DFT results

Crystal & System & Functional & Remark & Result \\
\hline
H-Si(111) surface with each top Si atom singly terminated & etch step (*Si)GeCl3 → *SiCl + GeCl2(g) (GeCl2 leaving), A$_{cell}$ = 1.15 nm² & transition-state theory on HSE06-D3(BJ)//r2SCAN+rVV10 with a CCSD(T) cluster correction & r2SCAN+rVV10 missed its lab check on barriers & log10 rate constant for passage through the transition state (s⁻¹, T = 25 °C) -9.8; log10 rate constant for passage through the transition state (s⁻¹, T = 250 °C) 0.0; log10 rate constant for passage through the transition state (s⁻¹, T = 600 °C) 5.3 \\
a fault with a vector of about [0 -0.5 0.33], which began as the Mo-rich antiphase boundary on (0 0 1) with displacement vector 1/3[0 0 1] in C11b MoSi2 & - & PBEsol + Landauer transport & the same calculation in r2SCAN missed its lab check on pure metals' clean boundaries; it slid to another displacement vector as it relaxed; sensitive to the cell, as the crystal has few channels & specific resistance 18.5 fΩ m²; mean electron reflectivity 72.0 %; Landauer conductance per unit area 0.03897 ×10¹⁵ S/m² \\
hydroxylated alpha-phase Al$_2$O$_3$ (0001) with 15.3 × 10¹⁴ bridging OH groups per cm² & Sn atom (bonded to 4 O, and to O of the surface) of intact adsorbed Sn(OMe)4, θ = 0.73 nm⁻² & HSE06 ΔSCF on r2SCAN+rVV10 geometries & not checked against measurements & core-level Sn 3d5/2 binding-energy shift (relative to Sn bonded to 4 O in gaseous Sn(OMe)4) -1.42 eV \\
SiH3 adsorbed on Ni/Si-terminated NiSi(111) precovered with 0.6 iPr-dad per nm² & 1.54 nm² cell, iPr-dad: 1,4-diisopropyl-1,4-diazabutadiene & rev-vdW-DF2 & this method missed its lab check on clean surfaces & reaction energy of formation from gaseous SiH$_4$ and gaseous H$_2$ -0.92 eV \\
amorphous InGaZnO4 (cooled at 270 K/ps) & O atom (bonded to 3 In and 1 Zn at 2.08 to 2.24 Å), defect-free, quenched sample 2 & LAK on r2SCAN geometries & such values missed their lab check; a learned potential made the glass & electric quadrupole coupling constant C_Q of the O-17 nucleus 3.42 MHz \\
reaction 3 IrF6(g) + 19 SiH2I2(g) → Ir3Si5(s) + 9/2 SiF4(g) + 19/2 SiI4(g) + 19 H2(g) & - & rev-vdW-DF2 & this method missed its lab check, putting depositions too far uphill & reaction energy without zero-point or thermal corrections -46.90 eV; ΔG$_{rxn}$ (200 °C, each gas at 1 bar) -51.06 eV; ΔG$_{rxn}$ (300 °C, each gas at 1 bar) -51.81 eV; ΔG$_{rxn}$ (400 °C, each gas at 1 bar) -52.61 eV \\
beta-Si$_3$N$_4$ & Pd atom occupying a Si lattice site, global-minimum configuration found for each charge state & r²SCAN & the spin is unsure; the supercell may bias an open shell's anisotropy; not checked against measurements & algebraically smallest eigenvalue of P$_{ij}$, the elastic dipole tensor, in the 0 charge state (positive if the crystal expands) 5.3 eV; intermediate eigenvalue of the elastic dipole tensor in charge state 0 (positive for lattice expansion) 14.3 eV; elastic dipole tensor, max. principal value (q = 0, > 0 for expansion) 20.0 eV \\
the aqueous cleavage of the Si-Si bond of Si(OSiH3)(SiH3)2-SiH3 (a cluster model of silicon under its native oxide) by HF2⁻ & 3 further explicit waters, etchant at 1 mol/L, direct path with no adduct & ωB97M-V/SMD//B3LYP-D4 & this method missed its lab check; in ωB97M-V/SMD it lies below a neighboring minimum, so is no barrier from that side & Gibbs free energy of TS2 (2 H transfers) relative to the separated reactants at 25 °C 73.2 kJ/mol \\